Simulation summary

cubic MnCoPtZn in F-43m was studied in DFT (r2SCAN), where its lightness (L*) equals 78, its a* coordinate in CIELAB color space equals 2, its CIE b* equals -1 and its C* value in CIELAB color space equals 2.
Within r²SCAN+rVV10, monoclinic Y6SbAs3Se2 in C2/m is found to have a lightness (L*) of 59, an a* coordinate in CIELAB color space of -1, a CIE b* of -8 and a C* value in CIELAB color space of 8.
monoclinic Ni2AuZn8 in C2/m was studied in DFT (r2SCAN), where its lightness (L*) equals 84, its a* coordinate in CIELAB color space equals 0.00, its CIE b* equals 0.00 and its C* value in CIELAB color space equals 0.00.
orthorhombic Sc4Cu3Au in Pmmm was studied in DFT (r2SCAN), where its lightness (L*) equals 67, its a* coordinate in CIELAB color space equals 9, its CIE b* equals 12 and its C* value in CIELAB color space equals 15.
Within DFT (r2SCAN), tetragonal Pd6CuAs in I4/mmm is found to have a lightness (L*) of 81, an a* coordinate in CIELAB color space of 0.00, a CIE b* of 4 and a C* value in CIELAB color space of 4.
Within DFT (r2SCAN), orthorhombic DyRhGe in Pnma is found to have a lightness (L*) of 73, an a* coordinate in CIELAB color space of -2, a CIE b* of 3 and a C* value in CIELAB color space of 3.
cubic NbFeSn in F-43m was studied in DFT (r2SCAN), where its lightness (L*) equals 75, its a* coordinate in CIELAB color space equals 2, its CIE b* equals -1 and its C* value in CIELAB color space equals 2.
Within DFT (r2SCAN), Pd6In2B in Fm-3m is found to have a lightness (L*) of 84, an a* coordinate in CIELAB color space of 0.00, a CIE b* of 9 and a C* value in CIELAB color space of 9.